Calculated properties

compound, space group, case, method, calculated largest E_g near the Fermi energy [eV], calculated HOMO-LUMO gap [eV], experiment
ordered Mg0.5Zn0.5O, "P3m1, No. 156", "neutral Mg monovacancy (site 3 of 3), simulation box of 36 atoms", optB88-vdW, 2.016, 0.000, "Mg0.5Zn0.5O (alloy): band gap 4.5 eV (film, metastable solid solution)"